Simulation summary

HCHO(a) → CH2(a) + O(a) on Ir(111) precovered with 1.9 hexafluoroacetylacetonato ligands/nm², 1.61 nm² cell, hfac: hexafluoroacetylacetonate by rev-vdW-DF2 → C-O distance in the transition state (breaking bond) 2.25 Å, magnitude of the transition state's imaginary frequency (rigid slab) 309 cm-1, net Bader charge on the adsorbate in the transition state -0.62 e, zero-point correction to the forward barrier -0.10 eV
bond scission of adsorbed CH3O that gives CH3* and O* on rhodium (100) by rev-vdW-DF2 → C-O distance in the transition state (breaking bond) 1.87 Å, magnitude of the transition state's imaginary frequency (rigid slab) 597 cm-1, net Bader charge on the adsorbate in the transition state -0.53 e, zero-point correction to the forward barrier -0.11 eV
decomposition of adsorbed HCOOH to adsorbed HCO and adsorbed OH on Mo(321) with 10.8 preadsorbed F atoms per nm², lateral cell area: 1.11 nm² by rev-vdW-DF2 → C-O distance in the transition state (breaking bond) 1.85 Å, magnitude of the transition state's imaginary frequency (rigid slab) 312 cm-1, net Bader charge on the adsorbate in the transition state -1.05 e, zero-point correction to the forward barrier -0.09 eV